First-principles data

Compound & System & Method & Remark & Result \\
\hline
O vacancy in amorphous Sn–Zn–O with a cation ratio Sn:Zn of 1:1 & Fermi level at the conduction band edge, relative to ½O$_{2}$ & HSE06 (relaxed in HSE06) & a learned potential made the glass; not checked against measurements & standard deviation of the formation energy over sites, charge state +2 0.71 eV \\
F on O's site in amorphous Ga-Zn oxide (Ga:Zn = 1:1) & Fermi level at the conduction band minimum, against ½F2 and ½O2 & HSE06 & a learned potential made the glass; not checked against measurements; some of its traps are shallow in r2SCAN, and may ionise in a larger cell & standard deviation of the formation energy over sites, charge state -1 0.36 eV \\
O vacancy in amorphous Sn–Zn–O with a cation ratio Sn:Zn of 1:2 & Fermi level at the conduction band edge, relative to ½O$_{2}$ & HISS & a learned potential made the glass; not checked against measurements & standard deviation of the formation energy over sites, charge state +2 0.94 eV \\
F on O's site in amorphous In-Ga-Zn oxide (In:Ga:Zn = 1:1:2) & Fermi level at the conduction band minimum, against ½F2 and ½O2 & HSE06 & a learned potential made the glass; not checked against measurements & standard deviation of the formation energy over sites, charge state +1 0.30 eV \\
Cl on O's site in amorphous In-Ga oxide (In:Ga = 1:5) & Fermi level at the conduction band minimum, against ½Cl2 and ½O2 & HSE06 (relaxed in HSE06) & a learned potential made the glass; not checked against measurements & standard deviation of the formation energy over sites, charge state +1 0.55 eV \\
F_O defect in a-In-Ga-Zn-O with a cation ratio of In:Ga:Zn = 3:1:2 & E$_{F}$ = E$_{C}$, with ½F$_{2}$ and ½O$_{2}$ as reference states & HISS & a learned potential made the glass; not checked against measurements; some sites trap no further electrons & standard deviation of the formation energy over sites, charge state +1 0.34 eV \\
Cl-doped amorphous In-Zn-O (one Cl_O, In:Zn = 5:1) & E$_{F}$ = E$_{C}$, with ½Cl$_{2}$ and ½O$_{2}$ as reference states & HSE06 (relaxed in HSE06) & a learned potential made the glass; not checked against measurements; some sites trap no further electrons & standard deviation of the formation energy over sites, charge state +1 0.34 eV \\
O vacancy in amorphous In2O3 (in cells of 150 atoms) & Fermi level at the conduction band edge, relative to ½O$_{2}$ & HSE06 (relaxed in HSE06) & a learned potential made the glass; not checked against measurements; some of its traps are shallow in r2SCAN, and may ionise in a larger cell & standard deviation of the formation energy over sites, charge state 0 0.46 eV \\
V_O defect in amorphous In-Ga-Mg oxide, In/Ga/Mg = 1/1/1 & Fermi level at the conduction band edge, relative to ½O$_{2}$ & r²SCAN & a learned potential made the glass; not checked against measurements; at some sites another trap is over 1 eV lower & standard deviation of the formation energy over sites, charge state 0 0.46 eV \\
a-Ga$_{2}$O$_{3}$ containing one V_O & Fermi level at the conduction band edge, relative to ½O$_{2}$ & DD-PBE0 & a learned potential made the glass; not checked against measurements & standard deviation of the formation energy over sites, charge state +2 0.67 eV \\
O vacancy in amorphous In–Si–O with a cation ratio In:Si of 5:1 & Fermi level at the conduction band edge, relative to ½O$_{2}$ & r²SCAN & a learned potential made the glass; not checked against measurements & standard deviation of the formation energy over sites, charge state +2 0.77 eV \\
single H at an O vacancy in amorphous In-Ga-Sn-Zn-O with atomic ratio In:Ga:Sn:Zn = 2:1:1:2 & E$_{F}$ = E$_{C}$, with ½O$_{2}$ and ½H$_{2}$ as reference states & HSE06 (relaxed in HSE06) & a learned potential made the glass; not checked against measurements & standard deviation of the formation energy over sites, charge state +1 0.48 eV \\
amorphous indium antimony oxide (In:Sb = 5:1 in atomic ratio) with interstitial hydrogen & Fermi level at the conduction band edge, relative to ½H$_{2}$ & DD-PBE0 & a learned potential made the glass; not checked against measurements & standard deviation of the formation energy over sites, charge state +1 0.26 eV; SD over sites of the formation energy E$_{f}$ in the -1 charge state (non-hydride configurations excluded at -1) 0.19 eV \\
H at an interstitial site in amorphous In-Al-Zn oxide (In:Al:Zn = 3:1:2 at. ratio) & Fermi level at the conduction band edge, relative to ½H$_{2}$ & HSE06 & a learned potential made the glass; not checked against measurements; some of its traps are shallow in r2SCAN, and may ionise in a larger cell & standard deviation of the formation energy over sites, charge state -1 0.32 eV \\
F on O's site in amorphous In-Zn oxide (In:Zn = 1:1) & Fermi level at the conduction band minimum, against ½F2 and ½O2 & HSE06 (relaxed in HSE06) & a learned potential made the glass; not checked against measurements; some sites trap no further electrons & standard deviation of the formation energy over sites, charge state +1 0.30 eV \\
Cl-doped amorphous Ga-Zn-O (one Cl_O, Ga:Zn = 5:1) & E$_{F}$ = E$_{C}$, with ½Cl$_{2}$ and ½O$_{2}$ as reference states & HISS & a learned potential made the glass; not checked against measurements & standard deviation of the formation energy over sites, charge state +1 0.64 eV; standard deviation of the formation energy over sites, charge state -1 0.81 eV \\
Cl on O's site in amorphous In-Ga oxide (In:Ga = 1:1) & Fermi level at the conduction band minimum, against ½Cl2 and ½O2 & HISS & a learned potential made the glass; not checked against measurements & standard deviation of the formation energy over sites, charge state +1 0.42 eV \\
interstitial Cl in amorphous In-Ga-Zn oxide (In:Ga:Zn = 5:1:3) & Fermi level at the conduction band minimum, against ½Cl2 & HSE06 & a learned potential made the glass; not checked against measurements & standard deviation of the formation energy over sites, charge state -1 0.60 eV \\
H at an O vacancy site in amorphous In Sn oxide with In and Sn in the atomic ratio 9:1 & E$_{F}$ = E$_{C}$, with ½O$_{2}$ and ½H$_{2}$ as reference states & HSE06 (relaxed in HSE06) & a learned potential made the glass; not checked against measurements; some of its traps are shallow in r2SCAN, and may ionise in a larger cell; at some sites another trap is over 1 eV lower & standard deviation of the formation energy over sites, charge state -1 1.1 eV \\
H at an O vacancy site in amorphous Ga Sn oxide with Ga and Sn in the atomic ratio 1:1 & E$_{F}$ = E$_{C}$, with ½O$_{2}$ and ½H$_{2}$ as reference states & HSE06 & a learned potential made the glass; not checked against measurements & standard deviation of the formation energy over sites, charge state +1 0.34 eV \\
O interstitial in low-density amorphous InGaZnO$_{4}$ (5.53 g/cm³) & Fermi level at the conduction band edge, relative to ½O$_{2}$ & HISS & a learned potential made the glass; not checked against measurements, and a related check on crystals missed & standard deviation of the formation energy over sites, charge state -2 0.43 eV \\
O vacancy in amorphous In–Ta–O with a cation ratio In:Ta of 5:1 & Fermi level at the conduction band edge, relative to ½O$_{2}$ & HISS & a learned potential made the glass; not checked against measurements; single trapped electrons weren't searched, and may be lower in hybrids & standard deviation of the formation energy over sites, charge state +2 0.88 eV \\
O vacancy in amorphous In–Ti–O with a cation ratio In:Ti of 5:1 & Fermi level at the conduction band edge, relative to ½O$_{2}$ & DD-PBE0 & a learned potential made the glass; not checked against measurements; single trapped electrons weren't searched, and may be lower in hybrids & standard deviation of the formation energy over sites, charge state +2 0.49 eV \\
amorphous indium zinc oxide (In:Zn = 1:3 in atomic ratio) with interstitial chlorine & Fermi level at the conduction band edge, relative to ½Cl$_{2}$ & DD-PBE0 & a learned potential made the glass; not checked against measurements & standard deviation of the formation energy over sites, charge state -1 0.24 eV \\